Simulation summary

tetragonal ordered Cs0.5Rb0.5NaS in #99 by PBEsol → min. optical phonon freq. at Γ (imag. as negative) 58.56 cm⁻¹
Zn3TiRh4 in P4/mmm by PET-OMAD-S (machine-learned potential) → min. optical phonon freq. at Γ (imag. as negative) 98.93 cm⁻¹
hexagonal ordered In1.5Al0.5O3 in #187, uniaxially strained by +0.8% along [11-20] by r2SCAN → min. optical phonon freq. at Γ (imag. as negative) 83.19 cm⁻¹
Cd3STe2 in Imm2, -3% biaxial strain in the (001) plane, other dimensions held by AM05 → min. optical phonon freq. at Γ (imag. as negative) 19.27 cm⁻¹
rhombohedral MnCo4Ga3 in #166 by PET-OMat-S (machine-learned potential) → min. optical phonon freq. at Γ (imag. as negative) 126.0 cm⁻¹
cubic MgHf3C4 in #221 by r2SCAN → min. optical phonon freq. at Γ (imag. as negative) 124.9 cm⁻¹
tetragonal V2AgCu in #99 by PET-MAD-S 1.6 (machine-learned potential) → min. optical phonon freq. at Γ (imag. as negative) 146.1 cm⁻¹
Mg2Cd4S3Se3 in Cm, on the lattice of Mg2Pb4S3Se3 by PBEsol → min. optical phonon freq. at Γ (imag. as negative) -35.09 cm⁻¹
KHS in P21/m by LDA (remark: doubtful: it relaxed to a cell whose proportions differ from the given one's by over 8%) → min. optical phonon freq. at Γ (imag. as negative) 56.37 cm⁻¹
orthorhombic ZrSc2Pt3Pd3In3 in #44 by PET-MAD-S 1.6 (machine-learned potential) → min. optical phonon freq. at Γ (imag. as negative) -38.30 cm⁻¹
CaO2 in Immm by r2SCAN → min. optical phonon freq. at Γ (imag. as negative) 235.3 cm⁻¹, isotropic average of the lattice thermal conductivity tensor at 300 K 13.84 W m-1 K-1, isotropic average of the lattice thermal conductivity tensor at 300 K in the absence of isotopic disorder 13.98 W m-1 K-1
tetragonal PtZn3 in #123 by PBEsol → min. optical phonon freq. at Γ (imag. as negative) 84.00 cm⁻¹